Formula & Symmetry & System & Functional & ⁹Be hyperfine eigenvalue with the smallest magnitude [MHz] & Principal ⁹Be hyperfine coupling of middle magnitude [MHz] & Principal hyperfine value of Be-9, largest in magnitude [MHz] \\
\hline
α-alumina & R3̄c, rhombohedral & Be_Al defect, charge +1, spin 1, about C1 symmetry, nucleus: Be with 3 O at 1.58 to 1.60 Å, part of the defect, 2.8 Å from the atom with the most spin & hybrid DFT (HSE06) & -0.24 & 0.38 & 0.63 \\